Computed values

TiRuAl2 in F-43m | PET-OMat-S (machine-learned potential) (remark: without LO-TO splitting) | highest optical phonon frequency at Γ: 360 cm^-1
ZrVSn in P4/nmm, on the lattice of ZrTiSn | optB88-vdW | mean density of states in a window of roughly ±0.2 eV centred on E_F: 0.655 states/eV per atom